DFT results

## monoclinic C4H6I2S3 (P2_1/c)
r2SCAN+rVV10 results
⟨V_Bader⟩(C): 9.3 Å³
⟨V_Bader⟩(H): 6.3 Å³
⟨V_Bader⟩(S): 25.4 Å³
⟨V_Bader⟩(I): 44.8 Å³

## tetragonal Yb2Au2Pb (P4/mbm)
r²SCAN results
density of states at the Fermi energy: 0.81 per eV per atom

## rhombohedral La4PtAg2In (R-3m)
r²SCAN results
atomic volume: 27.5 A^3/atom

## orthorhombic TlCu4F7 (Immm)
r2SCAN+U results
net spin moment: 0.17 μB/atom

## Ag3Cu3P2S8 (P1)
r²SCAN results
C44: 18.6 GPa
C55: 23.5 GPa
C66: 19.6 GPa
C14: 2.4 GPa
C15: 1.5 GPa
C16: 3.1 GPa

## Cr23C6-type Ni20Al3B6
r²SCAN results
unscreened free-electron (Drude) plasma energy: 2.97 eV
lowest plasmon energy: 12.75 eV
localized surface plasmon resonance quality factor −ε1/ε2 at 633 nm: 0.25
opaque-surface solar absorptance α_sol: 39 %
T_vis of a 10 nm film: 29 %
absorptive part ε2 of the interband dielectric function averaged from 800 to 2500 nm: 55

## monoclinic Rb2SiOSe2 (C2/m)
r2SCAN+rVV10 results
energy separation between the two highest valence bands: 0.01 eV

## hexagonal La16Al13 (P-62m)
r²SCAN results
density: 5.21 g/cm³

## orthorhombic Nb3RuIr2 (Cmmm)
r²SCAN results
interband contribution to ε2 at 0.5 eV: 62
interband contribution to ε2 at 0.75 eV: 27
interband contribution to ε2 at 1 eV: 13
interband contribution to ε2 at 1.25 eV: 8.8
interband contribution to ε2 at 1.5 eV: 9.1
interband contribution to ε2 at 2 eV: 30

## Pt12InSb3 (Fmm2)
r²SCAN results
5d orbital population per Pt atom (occupied states): 9.0
centroid of the occupied Pt 5d PDOS (EF = 0): -3.51 eV
5s orbital population per In atom (occupied states): 1.2
centroid of the occupied In 5s PDOS (EF = 0): -6.80 eV
5p orbital population per In atom (occupied states): 2.0
centroid of the occupied In 5p PDOS (EF = 0): -5.10 eV

## trigonal Sr3Al2PuO9 (P-3m1)
r²SCAN results
atomic volume: 12.1 A^3/atom

## Ti2I3Br3 (Pm)
r2SCAN+U+rVV10 results
shortest Ti–Br bond length: 2.59 Å
shortest Ti–I bond length: 2.80 Å

## monoclinic K4In2Si8O21 (P2_1/c)
r²SCAN results
formation energy: -2.75 eV atom⁻¹

## monoclinic Na2Yb2B2TeO10 (P2_1/c)
r²SCAN results
energy above the convex hull: 0.0 meV per atom
cohesion energy: 5.41 eV atom⁻¹
density: 5.83 g/cm³
formation energy with SOC: -2.519 eV atom⁻¹

## HfNiZn11 (C2/m)
r²SCAN results
absorptive part ε2 of the interband dielectric function averaged from 800 to 2500 nm: 46

## rhombohedral Y3Ag3ZrTe8 (R-3m)
r2SCAN+rVV10 shifted to the HSE06 gap results
long-wavelength refractive index: 3.18
high-frequency dielectric constant ε∞: 10.1
index of refraction n for 589 nm light: 3.78
long-wavelength birefringence: 0.162
optical birefringence at 589 nm: 0.145
direct optical absorption onset E_onset at 1 μm⁻¹: 1.36 eV

## CoAs (P63/mmc)
r²SCAN results
ρλ along the worst axis: 14.0 ×10⁻¹⁶ Ω m²

## triclinic C18H32CuN2O16 (P-1)
r2SCAN+rVV10 results
⟨q_Bader⟩(N): -1.37 e
⟨q_Bader⟩(H): 0.39 e
⟨q_Bader⟩(Cu): 1.29 e
⟨q_Bader⟩(C): 0.50 e
⟨q_Bader⟩(O): -1.26 e

## cubic Rh2FeGa (Fm-3m)
r²SCAN results
⟨q_Bader⟩(Rh): -0.66 e
⟨q_Bader⟩(Fe): 0.75 e
⟨q_Bader⟩(Ga): 0.56 e

## orthorhombic BaAg2SbTe4 (I222)
r2SCAN+rVV10 results
colour parameter L*: 64
CIELAB a*: 6
b* (CIELAB color): -2
C*: 6

## hexagonal CuSb (P6_3/mmc)
r²SCAN results
⟨V_Bader⟩(Cu): 13.6 Å³
⟨V_Bader⟩(Sb): 24.9 Å³

## monoclinic CaCuSn2 (P2_1/m)
r²SCAN results
reflectance at 450 nm: 50 %
reflectance at 550 nm: 52 %
reflectance at 633 nm: 52 %
reflectance at 650 nm: 52 %

## monoclinic Y4SiPS2 (P2/m)
r²SCAN results
4d orbital population per Y atom (occupied states): 2.0
3p orbital population per Si atom (occupied states): 3.2
centroid of the occupied Si 3p PDOS (EF = 0): -1.81 eV
3p orbital population per P atom (occupied states): 4.0
centroid of the occupied P 3p PDOS (EF = 0): -3.15 eV
3p orbital population per S atom (occupied states): 4.7

## orthorhombic SrZnOTe (P2_12_12_1)
r²SCAN results
⟨q_Bader⟩(Sr): 1.54 e
⟨q_Bader⟩(Zn): 0.94 e
⟨q_Bader⟩(O): -1.38 e
⟨q_Bader⟩(Te): -1.10 e

## W2NiP3 (C2/m)
r²SCAN results
plasma frequency: 2.80 eV
vF,rms: 3.38 ×10⁵ m/s
bulk resistivity × electron mean free path: 22.5 ×10⁻¹⁶ Ω m²
minimum unscreened plasma frequency: 2.30 eV
ωp,max: 3.38 eV
ρ0λ along the best axis: 16.3 ×10⁻¹⁶ Ω m²

## trigonal LaY2Se3 (P-3m1)
r2SCAN+rVV10 results
remark: metallic, and in good metals electrons carry most of the heat
Pugh's ratio B/G: 2.27
speed of longitudinal sound waves: 4.63 km s⁻¹
transverse sound velocity: 2.44 km s⁻¹
vm: 2.72 km s⁻¹
Debye temperature: 277 K
minimal lattice thermal conductivity (k_min): 0.62 W/m·K

## monoclinic LaZn3Si2 (C2/m)
r²SCAN results
formation energy: -0.32 eV atom⁻¹

## Ni2FeSe4 (C2/m)
r²SCAN results
N_3d(EF) of Ni in states/(eV·Ni atom): 0.25
N_3d(EF) of Fe in states/(eV·Fe atom): 0.83
N_4p(EF) of Se in states/(eV·Se atom): 0.40

## orthorhombic MnPt5Zn6 (Cmmm)
r²SCAN results
⟨q_Bader⟩(Mn): 0.79 e
⟨q_Bader⟩(Pt): -0.81 e
⟨q_Bader⟩(Zn): 0.54 e

## double perovskite Cs2NaYbCl6
r2SCAN+rVV10 shifted to the HSE06 gap results
direct optical absorption onset E_onset at 10 μm⁻¹: 4.22 eV
direct contribution to the absorption coefficient at 589 nm: 0.00 per μm
ideal solar cell efficiency η (thickness L = 0.5 μm, direct absorption): 0.5 %

## monoclinic KAgHgSe2 (C2/m)
r2SCAN+rVV10 results
atomic volume: 27.6 A^3/atom

## BaAgPdF6 (P1)
r²SCAN results
G: 20.1 GPa
E-modulus: 54.1 GPa
ν: 0.35
density: 6.03 g/cm³
bulk modulus (K): 58.6 GPa
elastic anisotropy (universal index): 0.11